Computed values

formula	symmetry	case	method	remark	result
diamond cubic Si	Fd-3m	Ge on Si's site next to interstitial N, net spin 1 μB at charge 0 and 0 μB at charge -1, in a metastable form at charge -1	HISS	such values missed their lab check	emission width at 0 K (hole capture at charge -1) 0.17 eV
4H-SiC	P63mc	Mg on Si's site next to Ti on Si's site, on the quasi-cubic site of Si and the quasi-cubic site of Si, net spin 2 μB at charge 0 and 1 μB at charge -1	HISS	the spin is unsure; such values missed their lab check	emission width at 0 K (electron capture at charge 0) 0.44 eV